Computed values

formula, theory, remark, activation energy from the adsorbed reactant [eV]
the reaction RhF5* → RhF4* + F* on Rh(111), optB88-vdW//rev-vdW-DF2, the same calculation in rev-vdW-DF2 missed its lab check, 0.42